DFT results

We ran DFT-r2SCAN on Mg2AuAg (P4/mmm, tetragonal) and found that its density is 8.296 g/cm³, its mean distance to the nearest neighbour is 2.844 Å, its lattice constant a is 4.581 Å, its lattice constant c is 3.371 Å and its shortest distance from Au to another atom is 2.844 Å. We ran OFR2 on CoNiTe4 (P21/c, monoclinic) (remark: doubtful: it includes the strain energy of another functional's geometry) and found that its energy of mixing from NiTe2 and CoTe2 in the Pa-3 structure is -2.719 meV/atom. When H4NI (P4/nmm) is calculated with HSE06+D3, the volume is 13.8 Å³/atom. We ran LC-ωPBE+SOC on trigonal AgC2N3 (P3121, trigonal) and found that its calculated smallest direct gap is 9.689 eV. When Ti2V (P-3m1) is calculated with DFT-HSE06, the density of states within about 0.2 eV of the Fermi level is 1.335 states/eV per atom and the mean Fermi velocity is 2.590 10⁵ m/s. We ran r²SCAN+SOC on HfTiGa2Sb2 (Imma) and found that its density of states within about 0.4 eV of the Fermi level is 0.692 states/eV per atom and its energy of mixing from TiGaSb and HfGaSb in the P4/nmm structure is 14.68 meV/atom. When half-Heusler ScPdSb (F-43m) (+0.5% biaxial strain in the (001) plane) is calculated with DFT-r2SCAN, the energy relative to the unstrained cell is 0.507 meV/atom and the mean in-plane stress, positive in tension is 0.792 GPa. When HfZrVN3 (P-6m2, hexagonal) is calculated with PET-MAD-S 1.6 (machine-learned potential) (remark: without LO-TO splitting), the highest zone-center phonon frequency is 707 cm-1. We ran BEEF-vdW on Ag4Al3 (Immm, orthorhombic) ((001) plane strained biaxially by +1%) and found that its density of states within about 0.2 eV of the Fermi level is 0.286 states/eV per atom, its energy relative to the unstrained cell is 1.405 meV/atom and its mean in-plane stress, positive in tension is 1.365 GPa. When NiP2 (C2/c) is measured, the density is 4.576 g/cm³ (x-ray). We ran DFT-r2SCAN on NiP2 (P21/c, monoclinic) and found that its density is 4.783 g/cm³, its mean distance to the nearest neighbour is 2.180 Å, its lattice constant a is 6.016 Å, its lattice constant b is 4.420 Å, its lattice constant c is 7.134 Å and its β of the conventional cell is 118.0 °. When Zr4Ti3NbGe4 (I-42m, tetragonal) is calculated with MACE-MPA-0 (machine-learned potential), the transverse speed of sound in a polycrystal is 3.198 km/s and the elastic Debye temperature is 402.8 K. We ran DFT (LDA) on MgIn3 (Pm-3m) and found that its volume is 22.8 Å³/atom. We ran MACE-MPA-0 (machine-learned potential) on V6B3C (Amm2, orthorhombic) and found that its volume is 9.7 Å³/atom. When Co4AlIn2Ge (Pmmm) (+1.5% biaxial strain in the (001) plane) is calculated with DFT-r2SCAN, the net magnetic moment is 0.36 μB/atom. When LaYTa2O8 (C2, monoclinic) is calculated with DFT-PBEsol, the hole mass (harmonic mean over directions) is 2.026 m_e, the shear modulus (Hill average) is 68.23 GPa, the Young's modulus (Hill average) is 178.0 GPa, the Poisson's ratio (Hill average) is 0.305 and the longitudinal speed of sound in a polycrystal is 5.597 km/s. We ran DFT-r2SCAN on AgMg5 (P-62m, hexagonal) and found that its formation energy is -0.06 eV/atom. We ran WC on Nb5Ir (Cmmm, orthorhombic) (in the V5Ir lattice) and found that its density of states within about 0.2 eV of the Fermi level is 0.601 states/eV per atom. We ran DFT (LDA) on MnFe3 (Pm-3m, cubic) (remark: doubtful) and found that its density of states within about 0.2 eV of the Fermi level is 1.148 states/eV per atom, its mean Fermi velocity is 2.964 10⁵ m/s, its spin polarisation near the Fermi level is -35.58 % and its largest spin moment on one atom is 1.510 μB. When SrFe2Sb2 (P-3m1, trigonal) (in the SrMn2Sb2 lattice) is calculated with HSE12s (remark: doubtful: it relaxed to a cell whose proportions differ from the given one's by over 8%), the net magnetic moment is 1.56 μB/atom. When ZnCdSn2P3As (P1, triclinic) is calculated with DFT-HSE06 (remark: doubtful: it includes the strain energy of another functional's geometry), the formation energy is -0.21 eV/atom. When Sc5SbAs4 (Immm, orthorhombic) is calculated with DFT-PBEsol, the density of states within about 0.2 eV of the Fermi level is 0.165 states/eV per atom. We ran rigid-ion Morse (force field) on Sr2SiO4 (I4/mmm, tetragonal) and found that its elastic constant C44 is 51.53 GPa, its Poisson's ratio (Hill average) is 0.320, its longitudinal speed of sound in a polycrystal is 6.344 km/s, its transverse speed of sound in a polycrystal is 3.267 km/s and its elastic Debye temperature is 469.4 K. When YMnAl2 (Cmcm) is calculated with DFT-PBEsol, the lowest optical phonon at the zone centre (negative if imaginary) is 126.3 cm⁻¹. When Hf3SiO8 (P-43m, cubic) is calculated with DFT-r2SCAN, the volume is 10.3 Å³/atom. When HfTi2Pt4Sb4 (I-42m, tetragonal) is calculated with DFT-HSE06, the calculated band gap is 1.55 eV. We ran r²SCAN+D4 on Mg2Cd2SeS3 (P1) and found that its mean electronic relative permittivity is 4.979 and its long-wavelength refractive index (mean over directions) is 2.232. We ran SCAN on WPt2 (I4/mmm) (remark: doubtful: the average over energy may be far from the value at the Fermi level itself, and can even change the other way) and found that its density of states within about 0.2 eV of the Fermi level is 0.392 states/eV per atom. When Hf2Sn2PtS10 (P-3m1, trigonal) is calculated with r²SCAN+rVV10, the mean electron effective mass is 0.53 m_e. When Zr2Ta3Al (Cmmm) is calculated with PET-MAD-S 1.6 (machine-learned potential), the shear modulus (Hill average) is 49.43 GPa, the Young's modulus (Hill average) is 131.2 GPa, the highest zone-centre vibration of the computed cell is 312.4 cm⁻¹, the Poisson's ratio (Hill average) is 0.327, the longitudinal speed of sound in a polycrystal is 4.198 km/s and the transverse speed of sound in a polycrystal is 2.130 km/s. We ran DFT-PBEsol on LaRh2Zn3 (P6/mmm, hexagonal) (+2% strain along the [1-100] axis, no transverse cell relaxation) and found that its density of states within about 0.2 eV of the Fermi level is 0.527 states/eV per atom, its energy relative to the unstrained cell is 2.972 meV/atom and its uniaxial stress, positive in tension is 2.711 GPa. When Si3Ge2Sn (P3m1, trigonal) is calculated with DFT-HSE06, the calculated band gap is 0.39 eV. We ran DFT-r2SCAN on RbKCaH4 (I4mm, tetragonal) (+3.6% shear, axes [001] and [100]) (remark: without LO-TO splitting) and found that its highest zone-center phonon frequency is 1211 cm-1.